DFT results

Cl diffusion along the Σ = 5 symmetrical [001] tilt boundary on the (310) plane in body-centred cubic Mo was studied in DFT-PBEsol (remark: the same calculation in r2SCAN missed its lab check), where its segregation energy, E_seg, with respect to the most stable bulk site in Mo (negative for attraction) equals -1.55 eV.